LuCoSi (No. 62) was studied in r2SCAN, where its volume equals 15.7 Å³ per atom.
Within r2SCAN, NbIr<sub>4</sub>Al<sub>5</sub> (No. 123) is found to have a volume of 14.1 Å³ per atom.
NbVGaC (No. 187) was studied in r2SCAN, where its volume equals 13.2 Å³ per atom.
Within r2SCAN, W<sub>2</sub>Rh<sub>5</sub>Ir (No. 38) is found to have a volume of 14.1 Å³ per atom.
Np(BF<sub>4</sub>)<sub>3</sub> (No. 176) was studied in r2SCAN, where its volume equals 13.0 Å³ per atom.
LiEuSb (No. 62) was studied in r2SCAN+rVV10, where its volume equals 25.6 Å³ per atom.
Within r2SCAN, Ra(OH)Br (No. 62) is found to have a volume of 23.6 Å³ per atom.
Within r2SCAN, YRh<sub>3</sub>Si<sub>2</sub> (No. 191) is found to have a volume of 15.9 Å³ per atom.
Within r2SCAN, ordered Sr<sub>0.25</sub>Ca<sub>0.75</sub>Ag (No. 123) is found to have a volume of 26.2 Å³ per atom.
C<sub>15</sub>H<sub>18</sub>BrNO<sub>3</sub> (No. 4) was studied in r2SCAN+rVV10, where its volume equals 9.2 Å³ per atom.
Hf<sub>6</sub>IrTe<sub>2</sub> (No. 189) was studied in r2SCAN, where its volume equals 21.0 Å³ per atom.
Pu<sub>2</sub>AsI<sub>2</sub> (No. 164) was studied in r2SCAN+rVV10, where its volume equals 33.4 Å³ per atom.